First-principles data

[r2SCAN+SOC] RhAg [Pm-3m]: computed band gap = 0.00 eV
[PET-OMAD-S (machine-learned potential)] Mg4ZnO5 [Immm, orthorhombic]: V/N = 9.4 Å^3/atom
[DFT (PBEsol)] LaZnSi [Imma]: lowest optical phonon frequency at Γ (imaginary shown as negative) = 76.51 cm^-1, λ_ep = 0.333, electron mean free path at 300 K = 5.839 nm
[mBJ] MgCd4SeTe4 [Imm2, orthorhombic]: hole eff. mass (directional harmonic avg.) = 0.395 m0
[vdW-DF-C09] Mg3HgSe4 [P-43m, cubic]: hole eff. mass (directional harmonic avg.) = 0.379 m0
[DFT (PBEsol)] TaNi6In [P-6m2, hexagonal]: elastic stiffness coefficient c33 = 380.1 GPa, elastic stiffness coefficient c44 = 61.98 GPa, ν_H = 0.333, longitudinal sound velocity v_l (polycrystalline) = 5.377 km s⁻¹, shear sound speed (polycrystalline) = 2.690 km s⁻¹, Debye temperature (elastic) = 391.2 K
[SevenNet-0 (machine-learned potential)] Pd3Cu5 [Cmmm, orthorhombic], +0.8% strain applied along the [001] axis: lowest optical phonon frequency at Γ (imaginary shown as negative) = 63.30 cm^-1
[PET-MAD-S 1.6 (machine-learned potential)] InGaAs2 [Pmc2_1, orthorhombic]: V/N = 25.6 Å^3/atom
[WC] Ta3V [P2/m]: DOS within ~0.2 eV of E_F = 1.519 states/eV per atom, mean magnitude of the group velocity on the Fermi surface = 3.593 10⁵ m/s
[TASK] In2GaSbAs2 [I-4m2, tetragonal]: hole eff. mass (directional harmonic avg.) = 0.061 m0
[HSE06 hybrid DFT] IrPtCu6 [P4/mmm] (remark: doubtful: it includes the strain energy of another functional's geometry): ΔE_f = 0.00 eV/atom
[SCAN+rVV10] SrGeF6 [Fm-3m, cubic]: V/N = 18.4 Å^3/atom